First-principles data

Formula & Symmetry & Method & Result \\
\hline
SrCa2Cu2Si2 & #166 & r2SCAN meta-GGA & average Sr Bader charge 1.40 e; average Ca Bader charge 1.27 e; average Cu Bader charge -0.61 e; average Si Bader charge -1.36 e \\
CrAu14In & Amm2 & r2SCAN meta-GGA & average Cr Bader charge 0.95 e; average Au Bader charge -0.12 e; average In Bader charge 0.80 e \\
C7H12AlBCl6N2 & #4 & r²SCAN+rVV10 & average N Bader charge -1.31 e; average H Bader charge 0.07 e; average Al Bader charge 2.46 e; average B Bader charge 2.11 e; average C Bader charge 0.27 e; average Cl Bader charge -0.79 e \\
K2HgPdBr6 & P21/c & r²SCAN+rVV10 & average K Bader charge 0.86 e; average Hg Bader charge 0.66 e; average Pd Bader charge 0.51 e; average Br Bader charge -0.48 e \\